{"compound": "Ta2VFe2Co", "space_group": "No. 12", "method": "PET-OMat-S (machine-learned potential)", "energy of formation [eV per atom]": -0.24}
{"compound": "IrRhIn2", "space_group": "No. 123", "method": "optB88-vdW", "volume [Å³ per atom]": 17.3}
{"compound": "ZnNi4AlP", "space_group": "P4/mmm", "method": "r2SCAN+rVV10", "volume [Å³ per atom]": 11.6}
{"compound": "Ca2In2S5", "space_group": "No. 164", "system": "+1.6% (0001) biaxial strain", "method": "PET-MAD-S 1.6+D3(BJ) (machine-learned potential)", "lowest optical phonon at the zone centre (negative if imaginary) [cm⁻¹]": 32.85}
{"compound": "CdPbSe2", "space_group": "No. 26", "method": "GGA-PBEsol", "energy of formation [eV per atom]": -0.43}
{"compound": "Zr6PtAg", "space_group": "Pm-3", "method": "r2SCAN+SOC", "volume [Å³ per atom]": 20.7}
{"compound": "Cd2Zn3S3Se2", "space_group": "No. 160", "method": "r2SCAN+D3(BJ)", "hole mass (harmonic mean over directions) [m_e]": 0.436}
{"compound": "Pt2InF8", "space_group": "No. 12", "system": "+1% (010) biaxial strain", "method": "HSE06 hybrid DFT", "calculated band gap [eV]": 0.00}
{"compound": "Rb2HOBr", "space_group": "No. 11", "method": "HSE06 hybrid DFT", "calculated band gap [eV]": 4.99}
{"compound": "AgInSTe", "space_group": "No. 9", "method": "MACE-MPA-0 (machine-learned potential)", "lowest optical phonon at the zone centre (negative if imaginary) [cm⁻¹]": 33.42}
{"compound": "Rb2CaMgBi2", "space_group": "No. 115", "method": "r2SCAN+D3(BJ)", "volume [Å³ per atom]": 38.2}
{"compound": "Ba2SiGeO6", "space_group": "No. 4", "method": "GGA-PBEsol", "mean electronic relative permittivity": 3.200, "long-wavelength refractive index (mean over directions)": 1.789}